Simulation summary

When monoclinic Ca4 Cd1 Cu1 O6 [No. 12] is calculated with r2SCAN meta-GGA, the average distance between Cu and its 4 nearest neighbours is 1.932 angstrom and the average distance between Cd and its 4 nearest neighbours is 2.125 angstrom.